Calculated properties

| compound | space group | method | unscreened Drude plasma frequency ħω_p [eV] | smallest principal Drude plasma energy ħω_p [eV] | energy of the lowest plasmon mode [eV] | plasmonic quality factor −ε1/ε2 at 633 nm | percentage of solar radiation absorbed by an opaque slab [%] | VLT (10 nm film) [%] |
|---|---|---|---|---|---|---|---|---|
| ordered Ba₀.₂₅Ca₀.₇₅Zn | P4/mmm, tetragonal | r2SCAN | 4.40 | 4.28 | 9.22 | 0.45 | 32 | 36 |